First-principles data

formula	space group	system	functional	remark	result
the gas-phase reaction InF3(NH3) → InF3 + NH3	-	-	a collision-limit estimate on CCSD(T)//PBE0-D3(BJ)	not checked against measurements	log₁₀ of the upper-bound high-pressure-limit rate coefficient in s⁻¹ at 200 °C 1.5; log₁₀ of the upper-bound high-pressure-limit rate coefficient in s⁻¹ at 300 °C 4.2; log₁₀ of the upper-bound high-pressure-limit rate coefficient in s⁻¹ at 400 °C 6.1
Rh(EtCp)(chd) adsorbed on Rh(211)	-	chd: 1,3-cyclohexadiene	detailed balance with unit sticking on rev-vdW-DF2	this method missed its lab check on binding energies	log10 of the rate constant for desorption in s⁻¹ at 200 °C -20.8; log10 of the rate constant for desorption in s⁻¹ at 300 °C -13.9; log10 of the rate constant for desorption in s⁻¹ at 400 °C -9.1
La,Al-codoped polar orthorhombic (Pca2_1) Hf<sub>0.5</sub>Zr<sub>0.5</sub>O<sub>2</sub> with La on 6.25% and Al on 6.25% of the cation sites and compensating vacancies on 3.12% of the O sites	-	stress-free, one quasi-random Hf14Zr14La2Al2O62 cell	HSE	not checked against measurements; the polar phase is strongly distorted	⟨ε<sub>∞</sub>⟩ 4.40
4H-SiC(0001), with one OH on each top Si atom	-	reaction O-H* + MoO2Cl2 → O-MoO2Cl* + HCl, 0.98 nm² cell, gas at 10 Pa	transition-state theory on r2SCAN+rVV10	not checked against measurements; on the hexagonally stacked one of this polytype's two terraces	Arrhenius activation energy for product desorption into the gas phase at 250 °C 0.26 eV; log10(A<sub>des</sub> / s⁻¹) for the gaseous product at 250 °C 14.4; log10 of the rate coefficient for desorption of the gaseous product in s⁻¹ at 250 °C 11.9
surface-bound CH on the mixed Si/Ti-terminated (0001) plane of Ti<sub>5</sub>Si<sub>3</sub>	-	1.44 nm² cell	rev-vdW-DF2	not checked against measurements; the surface itself rearranges; the program warned about an electronic state	average formation energy per adsorbate at a coverage of 9.7 nm⁻², relative to gas-phase CH<sub>4</sub> and H<sub>2</sub> 1.21 eV
α-cristobalite SiO<sub>2</sub>(101) slab terminated by 4.9 single Si–OH groups per nm² of surface	-	etch step (*O)3SiH + H2O(g) → (*O)3Si(OH) + H2(g) (H2O replacing H), 1.63 nm² cell	transition-state theory on r2SCAN+rVV10	this method missed its lab check on barriers	log₁₀[r(1 Torr, 250 °C)/s⁻¹] for reaction from the gas phase (r per free site) -8.3; log₁₀[r(1 Torr, 600 °C)/s⁻¹] for reaction from the gas phase (r per free site) -4.2; log₁₀[k(25 °C)/s⁻¹] for reaction from the adsorbed complex -16.3; log₁₀[k(250 °C)/s⁻¹] for reaction from the adsorbed complex -4.0; log₁₀[k(600 °C)/s⁻¹] for reaction from the adsorbed complex 2.5
amorphous oxide with a metal composition of In:Ga:Zn = 3:1:2	-	O atom (bonded to 2 In and 1 Zn; 3.58 Å from the defect) at interstitial H (charge +1; as a hydroxyl; nearest metals Zn at 2.4 Å, In at 2.7 Å, In at 2.7 Å, In at 2.7 Å and Ga at 3.4 Å)	LAK on r2SCAN geometries	such values missed their lab check; a learned potential made the glass	NQCC C_Q for ¹⁷O 2.87 MHz
GaF<sub>3</sub>(01-12) (6-fold coordinated site)	-	reaction Ga* + 3 F* + 2 CH4(g) → Ga vacancy + GaF(CH3)2(g) + 2 HF(g) at a top Ga atom (originally bonded to 6 F), 2.01 nm² cell	r2SCAN+rVV10	this method missed its lab check on which materials etch	overall reaction energy per atom removed 6.29 eV
the aqueous half-reaction [SnF2(H2O)4]²⁺ + 2 e⁻ ⇌ [SnF2(H2O)] + 3 H2O	-	-	ωB97M-V/SMD//B3LYP-D4 with 12 explicit outer waters plus a DLPNO-CCSD(T) correction found without them	the method's mean absolute error on like measurements is 0.09 V	E° vs SHE 0.09 V
O2 adsorbed on Si0.5Ge0.5(100)-(2×1), with one H on each dimer atom	-	coverage 0.82 per nm², reacted: 2 of its O on 1 Si, inserted into a surface bond, and in the surface 1 Si-Si bond opened	RPBE-D3//r2SCAN+rVV10	not checked against measurements; one random arrangement of the alloy; other products may be lower	reactive adsorption energy relative to the gas-phase molecule (negative = exothermic) -1.64 eV
gaseous 1,2,4,5-C6H2F4⁺	-	doublet, cation of: 1,2,4,5-tetrafluorobenzene	ωB97X-D3(BJ)	-	Hirshfeld partial charge on each fluorine atom 0.04 e; Hirshfeld charge on each C atom that bears no H 0.16 e; Hirshfeld (stockholder) charge of each CH group 0.10 e; Hirshfeld spin population on each F atom 0.07; Hirshfeld spin population on each C atom that bears no H 0.20; integrated spin density per CH group (Hirshfeld partitioning) -0.04
vapor-phase conversion of NbF<sub>5</sub> to Nb(N(CH<sub>3</sub>)<sub>2</sub>)F<sub>4</sub> by ligand exchange with SiH<sub>3</sub>N(CH<sub>3</sub>)<sub>2</sub> (byproduct SiH<sub>3</sub>F)	-	-	PBE0-D3(BJ) on a saddle from the learned potential OrbMol-v2	not checked against measurements; DFT didn't confirm this saddle	singlet transition-state energy without ZPE relative to the free reactants -18.1 kJ mol⁻¹
the aqueous cleavage of the Si-O bond of Si(OH)3-OCH3 (a cluster model of deposited SiO2) by OH⁻	-	3 further explicit waters, etchant at 1 mol/L, associative path	ωB97M-V/SMD//B3LYP-D4	this method missed its lab check	gas-phase electronic energy component of the Gibbs free energy of activation at 25 °C 48.7 kJ mol⁻¹; continuum solvation contribution to the Gibbs energy of activation at 25 °C 2.1 kJ mol⁻¹; ZPE part of the Gibbs barrier (25 °C) -5.4 kJ mol⁻¹; thermal enthalpy term ΔH‡_therm of the Gibbs energy of activation at 25 °C -1.9 kJ mol⁻¹; entropic contribution (−TΔS‡) to the Gibbs free energy of activation at 25 °C 4.0 kJ mol⁻¹
amorphous MoO3 with 4.1 OH per nm² (a model of molybdenum's native oxide)	-	reaction O-H* + MoCl5 → O-MoCl4* + HCl (with that O pulled off the surface), 1.46 nm² cell, gas at 10 Pa	transition-state theory on r2SCAN+rVV10	this method missed its lab check on sticking probabilities; an upper limit; from a constrained structure, not a true saddle; one patch of a glass that a learned potential made; with estimated vibrations	Arrhenius E<sub>a</sub> of the reaction from the adsorbed state at 250 °C 0.85 eV; lg(A/s⁻¹) for the forward reaction of the adsorbed reactant, T = 250 °C 12.9; decadic logarithm of the rate coefficient in s⁻¹ for reaction out of the adsorbed state at 250 °C 4.7; log10 of the fraction of impinging molecules that react at 250 °C -2.7
wurtzite-type GaN with yttrium substituted on 33.3% of the cation sites	-	(0001) film at -3% biaxial strain, one quasi-random Ga32Y16N48 cell, lowest unconstrained path found for polarization reversal in 48 formula units	HSE06 on r2SCAN+rVV10 geometries	not checked against measurements	ferroelectric switching barrier 37.1 meV per formula unit
amorphous In-Zn-O with In:Zn = 1:1	-	O atom (bonded to 3 In and 1 Zn at 1.94 to 2.19 Å), defect-free, quenched sample 3	HSE06 on r2SCAN geometries	such values missed their lab check; a learned potential made the glass	NQCC C_Q for ¹⁷O 2.38 MHz
the reaction Ta(N(CH3)2)5(g) + 2 SiH3CH3(g) → TaSi2(s) + 5 HCN(g) + 9/2 H2(g) + 7 CH4(g)	-	-	ωB97M(2) with measured sublimation enthalpies and rev-vdW-DF2's formation energy of the solid	the same calculation in ωB97M-V missed its lab check	heat of reaction at 298 K (ΔH) 3.31 eV
reaction MoCp(CO)2(NO)* → Mo(CO)2(NO)* + (Cp)* on Mo(110) precovered with 1.1 (Cp) per nm²	-	1.75 nm² cell	harmonic transition-state theory on RPBE//rev-vdW-DF2	DFT didn't follow the whole path; may be too fast, as any rise to the separated fragments isn't counted	log10 of the unblocked reaction probability per gas-surface encounter at 300 °C (no blocking by the layer) -1.3
a Ga dangling bond (backed by two As and one O) near the interface of Al2O3 on cation-terminated In0.5Ga0.5As(001)	-	0.5 Å into the In0.5Ga0.5As from interface 1, the upper cation-terminated (001) face of In0.5Ga0.5As against Al2O3, total charge 0, reaction: Ga• + H2O → Ga-OH + H	HSE06 + transition-state theory with a kT/h prefactor	one path at one site in one model; the dangling bond's spin starts on another atom; the released atom ends up bonded, not free; the reactants have a lower arrangement; not checked against measurements	log10(k<sub>forward</sub> [s⁻¹]), ZPE included, at 125 °C 1.6; log10(k<sub>forward</sub> [s⁻¹]), ZPE included, at 400 °C 6.5
gas-phase ligand exchange Ir(EtCp)(chd) + AlCl3 → Ir(chd)Cl + Al(EtCp)Cl2	-	chd: 1,3-cyclohexadiene	r2SCAN-D4//ωB97X-D3(BJ)	not checked against measurements	H(products) − H(reactants) at 298 K 136.4 kJ mol⁻¹
fragmentation of adsorbed CH<sub>3</sub>C(CH)CH into CH<sub>3</sub>CCH and CH adspecies on Si-terminated Mo<sub>3</sub>Si(110)	-	-	harmonic transition-state theory on RPBE//rev-vdW-DF2	-	log10(k<sub>f</sub>/s⁻¹) at 200 °C -0.5; log10(k<sub>f</sub>/s⁻¹) at 300 °C 1.8; log10(k<sub>f</sub>/s⁻¹) at 400 °C 3.3; log10(k<sub>rev</sub>/s⁻¹) at 300 °C, per site at unit coverages 8.4
bare Cu(111) surface	-	Mg atom (bonded to 4 C, and to 4 Cu of the surface) of intact adsorbed MgCp2, coverage 1.14 per nm²	r2SCAN+rVV10	partly dissociated, with a bond stretched by over 18%; at best metastable, as a reacted form is lower	length of the shortest magnesium–carbon bond 2.32 Å; longest Mg–C bond 2.45 Å; smallest r(Mg–Cu) to a substrate atom 2.59 Å; d<sub>max</sub>(Mg–Cu) to the surface 3.13 Å; height above the topmost non-hydrogen atom of the adsorbate-free surface 2.2 Å
gas-phase reaction BMe2(vinyl) → BHMe2 + C2H2	-	-	PBE0-D3(BJ)	-	transition-state imaginary wavenumber (magnitude) 160 cm^-1; d(C-H) of the breaking bond in the transition state 1.996 Å; d(B-C) of the breaking bond in the transition state 1.839 Å; transition-state B-H bond length (bond being formed) 1.227 Å
aqueous half-reaction [RuO4] + e⁻ ⇌ [RuO4]⁻	-	-	PBE0-D3(BJ)/SMD//B3LYP-D4 with no outer waters and a literature proton hydration energy	the same calculation in ωB97M-V/SMD missed its lab check; the method's mean absolute error on like measurements is 0.38 V	E° vs SHE 1.16 V
Li<sub>2</sub>MgTl	Fm-3m	r2SCAN structure	LAK	-	specific Sharvin conductance, (001) plane 0.634 ×10¹⁵ S/m²; specific Sharvin conductance, (110) plane 0.658 ×10¹⁵ S/m²; specific Sharvin conductance, (111) plane 0.674 ×10¹⁵ S/m²
amorphous In-Ga-O with In:Ga = 1:2	-	In atom (with a share of the trapped electrons; neighbours O at 2.32, 2.33, 2.38, 2.43 and 2.61 Å; nearest metal In at 3.11 Å; 3.54 Å from the defect) at interstitial H (charge -1; as a hydroxyl; nearest metals Ga at 2.5 Å, In at 2.6 Å, Ga at 2.7 Å, In at 2.7 Å and In at 3.5 Å)	r2SCAN ΔSCF	not checked against measurements; a learned potential made the glass; metals trap two of the electrons, and in HSE06 such forms are almost never as stable as charge +1; includes a lasting rearrangement of the glass; without the cell's charged background, about 0.2 eV higher per unit of positive charge	In 3d BE shift vs. mean In BE of the defect-free film -0.32 eV
germanium	Fd-3m	in tension along [110], other stresses relaxed	r²SCAN	-	σ<sub>true</sub> at 1% tensile strain 1.32 GPa; σ<sub>true</sub> at 2.5% tensile strain 3.17 GPa; σ<sub>true</sub> at 5% tensile strain 5.85 GPa; σ<sub>true</sub> at 7.5% tensile strain 8.07 GPa; σ<sub>true</sub> at 10% tensile strain 9.79 GPa; σ<sub>true</sub> at 12.5% tensile strain 11.2 GPa
Mo(NH<sub>3</sub>)(CO)<sub>3</sub> adsorbed on the Mo/N-terminated (001) surface of β-Mo<sub>2</sub>N	-	-	rev-vdW-DF2	this method missed its lab check	energy of formation from Mo(s), CH<sub>4</sub>(g), H<sub>2</sub>O(g), NH<sub>3</sub>(g) and H<sub>2</sub>(g) 2.42 eV
dissociation of gaseous PtO into Pt and O atoms	-	-	r2SCAN-D4//ωB97X-D3(BJ)	not checked against measurements; includes a large, rough spin-orbit shift; a ground state's spin is unsure	ΔE<sub>diss</sub>(0 K) 4.62 eV
gas-phase dissociative ionization e⁻ + InMe2I → InMe2 + I⁺ + 2 e⁻	-	-	B2GP-PLYP-D3(BJ)//ωB97X-D3(BJ)	not checked against measurements	0 K thermochemical threshold energy 13.50 eV
an O vacancy in amorphous InGaZnO4	-	mean over 5 sites with 3 In + 1 Ga around the O site, Fermi level at the conduction band minimum, against ½O2	HSE	a learned potential made the glass; not checked against measurements	formation energy in charge state +2 3.55 eV
adsorbate-free Si(100) with p(2×2) dimer buckling	-	reaction PH3 → PH2* + H*, 1.18 nm² cell, gas at 10 Pa	transition-state theory on r2SCAN+rVV10	this method missed its lab check on sticking probabilities; a by-product's leaving isn't counted; a lower path may exist; the product can fall back, so it assumes a further step that takes 1 s	log10 of the net rate per site in s⁻¹ at 150 °C, for this reaction in the absence of competing ones 4.6; log10 of the net rate per site in s⁻¹ at 250 °C, for this reaction in the absence of competing ones 4.6; log10 of the net rate per site in s⁻¹ at 350 °C, for this reaction in the absence of competing ones 4.5; log10 of the net rate per site in s⁻¹ at 450 °C, for this reaction in the absence of competing ones 3.8